Computed values

## ZnPd₂Si (331) surface (No. 225)
DFT (r2SCAN) results
work function: 4.8 eV

## AlIn₂TlS₄ (No. 15)
hybrid DFT (HSE06) results
calculated least direct gap: 2.50 eV
density: 4.38 g/cm³
energy above competing phases: 58 meV/atom

## Nb₂HfO₆ (No. 136)
hybrid DFT (HSE06) results
calculated band gap: 1.2 eV

## Al₂Sc₃Li (No. 227)
DFT (r2SCAN) results
volume: 20 Å³ per atom

## In₂SbAs (100) surface (No. 19)
r²SCAN+rVV10 results
surface energy: 0.5 J/m²

## Pd₄Y₄Lu₃ (No. 139)
DFT (r2SCAN) results
bulk modulus: 73 GPa

## AlZnMgAgTe₄ (No. 82)
DFT (r2SCAN) results
density: 4.93 g/cm³
energy above competing phases: 6 meV/atom
cohesive energy: 2.96 eV/atom

## Ni₄MnZr (100) surface (No. 216)
DFT (r2SCAN) results
surface energy: 2.3 J/m²

## 2H-aluminum phosphide
DD-r²SCANH results
excess of the least direct gap over the band gap by DD-r2SCANH: 0.65 eV

## Ru₂LaP₂ (No. 11)
DFT (r2SCAN) results
volume: 19 Å³ per atom

## TiSb₂ (titanium diantimonide) (No. 58), (110) slab
r²SCAN+rVV10 results
work function: 4.8 eV

## Co2VIn (Fm-3m)
DFT (r2SCAN) results
largest atomic moment: 1.23 μB
magnetisation: 0.44 T
size of the spin polarisation at Fermi level: 87 %
lead of parallel spins over the best other order: 11 meV per magnetic atom